Simulation summary

Calculations on the MoGeSi(110) surface in I4mm (11.5 Å film) with PBEsol+SOC yield an electron work function of 4.27 eV.